formula, symmetry, case, method, EA [eV]
In2AlAs3, P3m1, "(11-20) facet, 8.5 Å slab", revPBE, 3.87